BaSrOSe (space group P4/mmm) was studied in MACE-MPA-0+D3(BJ) (machine-learned potential), where its average volume per atom equals 26.7 Å^3/atom.
Within DFT (r2SCAN), VNbO4 (space group No. 65) is found to have an average volume per atom of 11.0 Å^3/atom.